First-principles data

## bismuth(III) oxide (space group Cmc2_1, orthorhombic)
r²SCAN results
formation energy: -1.24 eV/atom
expt.: Bi2O3 (P21/c): formation enthalpy -573.9 kJ/mol